Computed values

Ca3YZr2N6, (010) thin film, thickness ≈ 10 Å, indexed as {11-20} in the underlying hexagonal cell, Cd substituted for the outermost Ca
functional: r²SCAN
density of states within about 0.2 eV of the Fermi level: 0.655 states/eV per atom

hexagonal Nb2V3Fe (space group P6_3/mmc, #194)
functional: PBEsol
bulk modulus: 217 GPa

ordered Hf0.75Ti0.25P, (11-20) thin film, roughly 7 Å in thickness, outermost P sites occupied by As
functional: HSE06
theoretical band gap: 0.0 eV

cubic MgAuIn(110) (space group F-43m, #216), t_film = 9.1 Å
functional: LDA
remark: doubtful: it includes the strain energy of another functional's geometry
surface energy: 1.0 J/m2

BaLaPd2Ga2, (11-20) thin film, slab thickness of about 9 Å
functional: GAM
theoretical band gap: 0.0 eV

tetragonal Hf5NbRh4(110) (space group P4/mmm, #123), t_film = 7.0 Å
functional: PBEsol
surface energy: 2.0 J/m2

AuZn (space group P213), (001) surface, 10.0 Å film
functional: vdW-DF3-opt1
remark: doubtful: it includes the strain energy of another functional's geometry
surface energy: 1.0 J/m2

tetragonal Hf2ZrIr9 (space group P4/mmm, #123), substitutional tantalum impurity at the hafnium site (Ta_Hf), 1-in-4 replacement
functional: r2SCAN+D3(BJ)+SOC
substitution energy: 0.3 eV

tetragonal BaRhIrSn2 (space group P4/nmm, #129), substitutional silver impurity at the rhodium site (Ag_Rh), 10% Ag doping
functional: HSEsol
density of states within about 0.4 eV of the Fermi level: 0.520 states/eV per atom

Sc4BiS2 (space group P21/m), Sn substituting for Bi, 1 in 4
functional: LDA
density of states within about 0.4 eV of the Fermi level: 0.657 states/eV per atom

orthorhombic Cs2Rh2NiS4 (space group Fmmm, #69)
functional: HSE06
largest spin moment on one atom: 0.714 μB

monoclinic CaB2N3H13 (space group P2_1/c, #14)
functional: HSE06+D3
remark: doubtful: two programs disagree under rVV10
lattice constant b: 6.942 Å
lattice constant c: 10.01 Å